Calculated properties

Within DFT (r2SCAN), the V_C–O complex in hexagonal Ti₃SiC₂ (titanium silicocarbide) in P6₃/mmc (O next to 6 Ti) is found to have a shortest O-Ti distance of 2.11 Å and a distance of O from the nearest ideal C site (a vacated one) of 0.02 Å.